[HSE06-D3//r2SCAN+rVV10] SiMe3(NEt2) adsorbed on dried amorphous SiO2, with strained, exposed Si and 1.4 free OH per nm², undissociated, 0.69 molecules/nm² (remark: the same calculation in r2SCAN+rVV10 missed its lab check; one small patch, and a learned potential made the glass; the surface is metastable, as it has a lower form): adsorption energy (negative if bound) = -1.67 eV
[RPA@PBEsol//r2SCAN+rVV10] Hf(NMe2)4 adsorbed on fluorinated monoclinic HfO2(-111), with 18.3 F per nm², undissociated, 0.76 molecules/nm² (remark: not checked against measurements; the surface is metastable, as it has a lower form; a bond of the surface opens): adsorption energy (negative if bound) = -2.37 eV
[rev-vdW-DF2//r2SCAN+rVV10] tBuNH2 adsorbed on bare Si(100), with buckled dimers (p(2×2)), coverage 0.85 per nm², intact (remark: the same calculation in r2SCAN+rVV10 missed its lab check): adsorption energy (negative if bound) = -1.74 eV
[optB88-vdW//rev-vdW-DF2] Ru(chd)(CO)3 adsorbed on Ru(0001), chd: 1,3-cyclohexadiene (remark: the same calculation in rev-vdW-DF2 missed its lab check): adsorption energy (negative if bound) = -3.45 eV, formation energy (against Ru(s), CH4(g), H2O(g) and H2(g)) = 8.25 eV
[rev-vdW-DF2//r2SCAN+rVV10] SiCl4 on hydroxylated α-Al2O3(1-102) (4.1 terminal OH, 4.1 bridging OH per nm²), undissociated, 0.82 molecules/nm² (remark: not checked against measurements; at best metastable, as a reacted form is lower in r2SCAN+rVV10): adsorption energy (negative if bound) = -0.98 eV
[RPBE//rev-vdW-DF2] cyclo[CH2CH2CH2CH2CH2CH2CH2CH2] adsorbed on Ir(111) (remark: the same calculation in rev-vdW-DF2 missed its lab check): adsorption energy (negative if bound) = 0.54 eV, formation energy (against CH4(g) and H2(g)) = 7.33 eV
[ωB97M-V//r2SCAN+rVV10] MeSH adsorbed on β-Si3N4(0001) with 6.0 NH2 and 6.0 NH per nm², coverage 0.67 per nm², intact (remark: not checked against measurements): adsorption energy (negative if bound) = -0.38 eV
[RPA+rSE@PBEsol//r2SCAN+rVV10] adsorbed AlCl3 on clean InP(110), undissociated, 0.68 molecules/nm² (remark: not checked against measurements; counts from the monomer, though the vapour can be largely dimers): adsorption energy (negative if bound) = -2.29 eV
[RPBE-D3//r2SCAN+rVV10] TaCl5 on free-standing single-layer h-BN, undissociated, 0.74 molecules/nm² (remark: not checked against measurements): adsorption energy (negative if bound) = -0.44 eV
[RPBE//rev-vdW-DF2] adsorbed BH3 on Mo(110) with preadsorbed Cl at 8.9 atoms/nm², slab area 1.12 × 10⁻¹⁴ cm² per cell (remark: the same calculation in rev-vdW-DF2 missed its lab check on clean surfaces; the layer rearranges into a higher form than its reference, and a lower one may exist): adsorption energy (negative if bound) = -0.28 eV, change in adsorption energy from the clean surface (positive if weaker) = 2.16 eV